Computed values

Formula, Space group, Case, Method, Remark, Result
4H-carborundum, -, "magnesium-on-silicon substitution adjacent to a carbon vacancy, 4H polytype, charge -2, Cs symmetry, atom: the defect's Mg, with 3 C as neighbours", DFT (r2SCAN), -, "largest principal self-force constant with all other atoms frozen 13.3 eV/Å²; middle eigenvalue of the on-site force-constant matrix with all other atoms held fixed 11.0 eV/Å²; on-site IFC (softest axis, other atoms fixed) 6.58 eV/Å²"
hafnon (hafnium(IV) silicate), -, "lanthanum-on-hafnium substitution adjacent to a phosphorus-on-silicon substitution, charge -2, C1 symmetry, atom: the defect's P, with 3 O and 1 Si as neighbours", DFT (r2SCAN), -, "largest principal self-force constant with all other atoms frozen 63.1 eV/Å²; middle eigenvalue of the on-site force-constant matrix with all other atoms held fixed 43.0 eV/Å²; on-site IFC (softest axis, other atoms fixed) 38.3 eV/Å²"
cubic yttrium(III) oxide, No. 206, "oxygen vacancy adjacent to the hydrogen interstitial, charge +1, C1 symmetry, atom: the defect's H, with 4 Y and 4 O as neighbours", DFT (r2SCAN), the H fills the vacancy, "largest principal self-force constant with all other atoms frozen 4.36 eV/Å²; middle eigenvalue of the on-site force-constant matrix with all other atoms held fixed 2.70 eV/Å²; on-site IFC (softest axis, other atoms fixed) 2.61 eV/Å²; harmonic zero-point energy difference (H minus D) 50 meV"
c-indium sesquioxide, -, "nitrogen-on-oxygen substitution adjacent to a tungsten-on-indium substitution, charge +2, C1 symmetry, atom: the defect's N, with 1 W, 3 In and 4 O as neighbours", DFT (r2SCAN), -, "largest principal self-force constant with all other atoms frozen 38.9 eV/Å²; middle eigenvalue of the on-site force-constant matrix with all other atoms held fixed 8.70 eV/Å²; on-site IFC (softest axis, other atoms fixed) 6.74 eV/Å²"
gallium monophosphide, -, "hydrogen interstitial adjacent to the hydrogen interstitial, charge 0, D2d symmetry, atom: one of the defect's two H, with 1 H as neighbours", DFT (r2SCAN), -, "largest principal self-force constant with all other atoms frozen 32.1 eV/Å²; middle eigenvalue of the on-site force-constant matrix with all other atoms held fixed 1.99 eV/Å²; on-site IFC (softest axis, other atoms fixed) 0.57 eV/Å²; harmonic zero-point energy difference (H minus D) 59 meV"
wurtzite GaN, P63mc, "B on Ga's site next to interstitial N, charge 0, Cs symmetry, atom: the defect's N, with 1 N, 1 B and 1 Ga as neighbours", DFT (r2SCAN), -, "largest principal self-force constant with all other atoms frozen 56.9 eV/Å²; middle eigenvalue of the on-site force-constant matrix with all other atoms held fixed 23.2 eV/Å²; on-site IFC (softest axis, other atoms fixed) 3.76 eV/Å²"
cubic calcium difluoride, -, "lanthanum-on-calcium substitution adjacent to the hydrogen interstitial, charge 0, C4v symmetry, atom: the defect's H, with 1 La, 8 F and 3 Ca as neighbours", DFT (r2SCAN), -, "largest principal self-force constant with all other atoms frozen 4.40 eV/Å²; middle eigenvalue of the on-site force-constant matrix with all other atoms held fixed 3.36 eV/Å²; on-site IFC (softest axis, other atoms fixed) 3.30 eV/Å²; harmonic zero-point energy difference (H minus D) 53 meV"
α-aluminium oxide, No. 167, "carbon-on-oxygen substitution adjacent to a nitrogen-on-oxygen substitution, charge 0, C1 symmetry, atom: the defect's C, with 1 N and 4 Al as neighbours", DFT (r2SCAN), -, "largest principal self-force constant with all other atoms frozen 32.7 eV/Å²; middle eigenvalue of the on-site force-constant matrix with all other atoms held fixed 18.8 eV/Å²; on-site IFC (softest axis, other atoms fixed) 13.5 eV/Å²"
hafnium dioxide, No. 29, "carbon-on-oxygen substitution adjacent to a carbon-on-oxygen substitution, charge -2, at a 3-fold site of O and a 4-fold site of O, C1 symmetry, atom: the other of the defect's two C, with 1 C, 4 Hf and 1 O as neighbours", DFT (r2SCAN), -, "largest principal self-force constant with all other atoms frozen 27.2 eV/Å²; middle eigenvalue of the on-site force-constant matrix with all other atoms held fixed 26.6 eV/Å²; on-site IFC (softest axis, other atoms fixed) 14.4 eV/Å²"
carbon, No. 227, "substitutional germanium adjacent to the hydrogen interstitial, charge +1, C1 symmetry, atom: the defect's H, with 2 C as neighbours", DFT (r2SCAN), -, "largest principal self-force constant with all other atoms frozen 35.7 eV/Å²; middle eigenvalue of the on-site force-constant matrix with all other atoms held fixed 6.65 eV/Å²; on-site IFC (softest axis, other atoms fixed) 1.00 eV/Å²; harmonic zero-point energy difference (H minus D) 86 meV"
aluminium arsenide, -, "oxygen-on-arsenic substitution adjacent to a silicon-on-aluminum substitution, charge 0, C3v symmetry, atom: the defect's O, with 3 Al as neighbours", DFT (r2SCAN), -, "largest principal self-force constant with all other atoms frozen 11.8 eV/Å²; middle eigenvalue of the on-site force-constant matrix with all other atoms held fixed 11.8 eV/Å²; on-site IFC (softest axis, other atoms fixed) 5.65 eV/Å²"
hafnium zirconate, No. 7, "aluminum-on-zirconium substitution, polar orthorhombic phase, Hf and Zr in alternate (001) planes, charge -1, C1 symmetry, atom: the defect's Al, with 6 O as neighbours", DFT (r2SCAN), -, "largest principal self-force constant with all other atoms frozen 13.7 eV/Å²; middle eigenvalue of the on-site force-constant matrix with all other atoms held fixed 11.4 eV/Å²; on-site IFC (softest axis, other atoms fixed) 10.7 eV/Å²"
rhombohedral perovskite lanthanum aluminum oxide, -, "strontium-on-lanthanum substitution adjacent to the hydrogen interstitial, charge 0, C1 symmetry, atom: the defect's H, with 1 O, 1 Sr and 1 La as neighbours", DFT (r2SCAN), -, "largest principal self-force constant with all other atoms frozen 37.2 eV/Å²; middle eigenvalue of the on-site force-constant matrix with all other atoms held fixed 4.73 eV/Å²; on-site IFC (softest axis, other atoms fixed) 3.66 eV/Å²; harmonic zero-point energy difference (H minus D) 93 meV"
α-quartz SiO2, P3221, "Al on Si's site next to S on O's site, charge +2, C1 symmetry, atom: the defect's Al, with 4 O and 1 Si as neighbours", DFT (r2SCAN), -, "largest principal self-force constant with all other atoms frozen 42.8 eV/Å²; middle eigenvalue of the on-site force-constant matrix with all other atoms held fixed 27.9 eV/Å²; on-site IFC (softest axis, other atoms fixed) 8.20 eV/Å²"
zincblende SiGe, -, "boron-on-germanium substitution adjacent to a phosphorus-on-germanium substitution, an ordered alloy, charge 0, Cs symmetry, atom: the defect's B, with 4 Si as neighbours", DFT (r2SCAN), -, "largest principal self-force constant with all other atoms frozen 12.4 eV/Å²; middle eigenvalue of the on-site force-constant matrix with all other atoms held fixed 12.1 eV/Å²; on-site IFC (softest axis, other atoms fixed) 11.0 eV/Å²"
indium monophosphide, -, "oxygen-on-phosphorus substitution adjacent to an indium vacancy, charge -2, C3v symmetry, atom: the defect's O, with 3 In as neighbours", DFT (r2SCAN), the cell may be too small, "largest principal self-force constant with all other atoms frozen 9.45 eV/Å²; middle eigenvalue of the on-site force-constant matrix with all other atoms held fixed 9.43 eV/Å²; on-site IFC (softest axis, other atoms fixed) 2.82 eV/Å²"
zinc telluride, -, "chlorine-on-tellurium substitution adjacent to the hydrogen interstitial, charge 0, C2v symmetry, atom: the defect's Cl, with 2 Zn and 1 H as neighbours", DFT (r2SCAN), -, "largest principal self-force constant with all other atoms frozen 5.35 eV/Å²; middle eigenvalue of the on-site force-constant matrix with all other atoms held fixed 3.77 eV/Å²; on-site IFC (softest axis, other atoms fixed) 0.80 eV/Å²"
baddeleyite (zirconium oxide), -, "nitrogen-on-oxygen substitution adjacent to a strontium-on-zirconium substitution, charge -1, at a 3-fold site of O, C1 symmetry, atom: the defect's N, with 1 O, 3 Zr and 1 Sr as neighbours", DFT (r2SCAN), -, "largest principal self-force constant with all other atoms frozen 28.0 eV/Å²; middle eigenvalue of the on-site force-constant matrix with all other atoms held fixed 16.3 eV/Å²; on-site IFC (softest axis, other atoms fixed) 5.75 eV/Å²"